First-principles data

hexagonal La2O3(0001), originally bare, with an adsorbed HBr density of 3.3 nm⁻², surface area of 1.20 nm² per cell / r²SCAN+rVV10 (remark: a rebuilt layer, which a real surface needn't reach; from a provisional projection) / ICOHP(H-O), mean for added H bonded to 1 O: -9.39 eV / mean ICOBI per H–O bond, added H with 1 O neighbours: 0.82
initially bare α-MoO3(010), after adsorbing 7.0 HCl per nm², 1.29 nm² cell / r²SCAN+rVV10 (remark: a rebuilt layer, which a real surface needn't reach; from a provisional projection; the slab may be too thin) / ICOHP(H-O), mean for added H bonded to 1 O: -8.64 eV / mean ICOBI per H–O bond, added H with 1 O neighbours: 0.67
α-quartz SiO2(10-10) with 7.6 vicinal silanols per nm², after adsorbing 6.1 HF per nm², 1.31 nm² cell / r²SCAN+rVV10 (remark: from a provisional projection) / ICOHP(H-O), mean for added H bonded to 1 O: -8.77 eV / mean ICOBI per H–O bond, added H with 1 O neighbours: 0.70